Calculated properties

DFT (LDA) gives the (11-20) surface of potassium hexafluorobromate(V) (No. 148) (11.3 Å film) a conduction band minimum below the vacuum level of 5.38 eV.